{"formula": "Σ43 (335)[1-10] symmetric tilt grain boundary in fcc Cu", "case": "44-site bicrystal, 2.5 Å wide at its narrowest, GBs every 12 Å, 450 eV basis cutoff, strained along the GB normal at 0 K with lateral lattice constants fixed, ε = 0 at the pristine bicrystal length, positive = tensile", "xc": "DFT-PBEsol", "remark": "the cell's two boundaries interact", "normal traction at 0% strain [GPa]": 0.0, "normal traction at 3% strain [GPa]": 5.7, "normal traction at 6% strain [GPa]": 9.8, "normal traction at 9% strain [GPa]": 13.2, "normal traction at 12% strain [GPa]": 16.0, "normal traction at 15% strain [GPa]": 18.2}